At the HSE06 hybrid DFT level, an interstitial H atom (H_i) in In2O16Rb2Te6 in P-1 shows a transition level ε(+1/-1) measured from the VBM of 3.30 eV and a transition level ε(+1/-1) measured down from the CBM of 1.00 eV. At the r2SCAN meta-GGA level, the (100) surface of CuP2 in P21/c (ending in Cu over P) shows a calculated energy gap at the surface of 1.00 eV. At the r2SCAN+rVV10 level, a BiCa4OSb(110) slab in I4mm (terminated by a half-occupied layer of Ca, with Ca2BiSbO beneath) shows a direction-averaged surface stress (tensile positive) of 0.3 N/m. According to r2SCAN with HSE06 band edges, Sn on Sb's site in TmPtSb in F-43m (in the growth that favours it most) (remark: Its formation energy is below zero at every Fermi level, so either the crystal takes up this defect in bulk, or a competing phase that would limit it isn't listed) has a defect formation energy with EF halfway between the VBM and CBM of -0.47 eV. At the r2SCAN with HSE06 band edges level, interstitial O in NdOCl in P4/nmm shows a PL band width W(300 K) for hole capture by the -1 state of 0.78 eV. According to r2SCAN meta-GGA, the (100) surface of cubic Laves phase PuNi2 in Fd-3m (ending in half a plane of Ni over Pu) has an out-of-plane displacement of outer nickel atoms (positive away from the slab centre) of -0.29 Å. According to r2SCAN+rVV10, C8H8BF2LiN2O4 in P2_1/m has a formation energy of -0.80 eV per atom. At the PBE0 level, a pair made of substitutional Al on the Si site and substitutional N on the O site (Al_Si–N_O) in α-quartz O2Si in P3_221 (remark: the host may rearrange around Al_Si–N_O(+2)) shows a transition level ε(+2/+1) measured from the VBM of 1.04 eV. At the r2SCAN meta-GGA level, an intermetallic Rh2CoSn(001) slab in I4/mmm (CoSn-terminated, with 2 Rh beneath) shows a vacuum work function of 4.01 eV. At the HSE06 hybrid DFT level, Li on Cd's site in CdZn4Se4S in Imm2 (remark: further charges may be stable) shows a transition level ε(0/-1) measured from the VBM of 0.07 eV and a transition level ε(0/-1) measured down from the CBM of 2.23 eV. At the r2SCAN meta-GGA level, the (001) surface of strontium thulium sulfide SrTm2S4 in Pnma (S-terminated, with S and Sr beneath) shows a surface formation energy of 0.75 J/m^2. According to r2SCAN meta-GGA, a configurationally random alloy of V2.25Fe0.75Se4 in C2/m has a heat of mixing of 14.1 meV per atom, a mixing enthalpy interaction parameter of 0.176 eV per shared site, a theoretical density of 5.78 g cm⁻³ and a volume in excess of the Vegard's law prediction of -1.9 %.